Within DFT-r2SCAN, a substitutional Ti impurity at the Zn site (Ti(Zn)) in GaInZnO4 (R3m) is found to have a Ti–O nearest-neighbour bond length for charge +2 of 1.86 angstrom, a titanium displacement from the lattice site in the +2 charge state of 0.06 angstrom, a Ti–O nearest-neighbour bond length for charge +1 of 1.91 angstrom and a titanium displacement from the lattice site in the +1 charge state of 0.13 angstrom.
The reaction Mo(MeCp)(CO)2(NO) → O* + C8H7MoNO2* (Mo(MeCp)(CO)2(NO) = dicarbonyl(methylcyclopentadienyl)(nitrosyl)molybdenum) at a full inhibitor layer of aniline (bound by aniline → C6H6N* + ½ H2; 2.0 per nm²), less one molecule per cell, on clean W(110) (slab cell with a surface area of 1.48 nm²) was studied in r2SCAN+rVV10, where its transition-state Bader charge of the reacting W atom equals 0.36 e, its transition-state Bader charge of the reacting N atom equals -1.07 e and its transition-state Bader charge of the reacting O atom equals -0.74 e.
Within r2SCAN+rVV10//rev-vdW-DF2, the reaction Co(EtCp)2(g) + 2 SiH3N(CH3)2(g) → CoSi2(s) + 2 cyclo[C(CHCH3)CHCHCHCH](g) + 2 HN(CH3)2(g) + 3 H2(g) (remark: this method missed its lab check, putting depositions too far uphill) is found to have an E_elec(products) − E_elec(reactants) of 1.27 eV, a reaction Gibbs energy at 200 °C with all gaseous species at partial pressures of 1 bar of -1.43 eV, a reaction Gibbs energy at 300 °C with all gaseous species at partial pressures of 1 bar of -1.94 eV and a reaction Gibbs energy at 400 °C with all gaseous species at partial pressures of 1 bar of -2.45 eV.
Within r2SCAN+rVV10//rev-vdW-DF2, loss of one H atom from adsorbed CHCHCH to the surface, forming CHCHC* and H*, on Si-terminated TiSi2 (C54) (111) (remark: the same calculation in rev-vdW-DF2 missed its lab check) is found to have an intrinsic activation energy of the surface step, from the adsorbed reactant of 1.51 eV.
the gas-phase dissociative ionization e⁻ + i-C3F7I → i-C3F7 + I⁺ + 2 e⁻ (parent molecule: heptafluoro-2-iodopropane) was studied in r2SCAN-D4//ωB97X-D3(BJ), where its thermochemical threshold at 0 K equals 12.37 eV.
Within r2SCAN+rVV10, a free-standing (0001) film of 4 cation layers cut from wurtzite (P63mc) ZnO (2×2 cell, with 2 × (F⁻ added on the positive face and H⁺ added on the negative face) per 36 Å² cell) (remark: not checked against measurements) is found to have a cation layer 1–2 spacing (numbering from the +P face) of 2.603 angstrom, a cation layer 2–3 spacing (numbering from the +P face) of 2.604 angstrom and a cation layer 3–4 spacing (numbering from the +P face) of 2.615 angstrom.
Within PBEsol (partly with r2SCAN force constants) + T-matrix and Boltzmann transport, a substitutional H impurity at the O site (H(O)) in wurtzite BeO (q = -1, H relaxed off-site to a vacancy–interstitial-like geometry, no electron–phonon scattering, defect density 1e20 cm⁻³, isotropic average) (remark: the same calculation in r2SCAN missed its lab check on dopants that give free carriers; the defect's scattering is probably a little low) is found to have a phononic thermal conductivity k_ph at 200 K of 253 W/mK, a phononic thermal conductivity k_ph at 400 K of 134 W/mK and a phononic thermal conductivity k_ph at 600 K of 95.8 W/mK.
diffusion of Ge through the fcc Cu lattice was studied in DFT-PBEsol (remark: the same calculation in r2SCAN missed its lab check), where its relative stability of substitutional Ge (energy above the lowest-energy Ge state there) equals 0.00 eV and its ΔE(Ge_Cu–V_Cu) vs. the lowest-energy Ge configuration there equals 1.05 eV.
A substitutional C impurity at the Al site adjacent to a substitutional F impurity at the O site (C(Al)–F(O)) in α-Al2O3 (charge +2, C1 symmetry, atom: the defect's F, with 3 Al as neighbours) was studied in DFT-r2SCAN, where its highest local vibrational mode (LVM) frequency with only this atom allowed to move equals 470 cm^-1, its second-highest vibrational wavenumber from the single-atom partial Hessian (all other atoms frozen) equals 367 cm^-1 and its Einstein-oscillator wavenumber ν̃_E for one atom vibrating along its axis of smallest force constant in an otherwise rigid lattice equals 307 cm^-1.
H2 adsorbed on the Rh(111) surface precovered with 7.9 × 10^14 H atoms/cm² (lateral cell area: 1.01 nm²) was studied in optB88-vdW//rev-vdW-DF2 (remark: the same calculation in rev-vdW-DF2 missed its lab check on clean surfaces), where its adsorbate binding energy (negative = attractive) equals -0.31 eV.
Within optB88-vdW//rev-vdW-DF2, H–O bond scission of OH* to H* + O* over Ni(111) (remark: not checked against measurements) is found to have a ΔE_rxn (species adsorbed separately) of -0.19 eV.
Within r2SCAN+rVV10, AlN(10-10), with one F on each top Al and one H on each top N, after adsorbing 8.6 HF per nm² (A = 0.93 nm² per surface cell) (remark: a rebuilt layer, which a real surface needn't reach; from a provisional projection) is found to have an ICOHP before modification, averaged over the intact back bonds between N and lifted surface Al bound to 2 added F of -5.48 eV and an avg. intact Al-N back-bond ICOHP (after modification, lifted surface Al bonded to 2 added F) of -4.27 eV.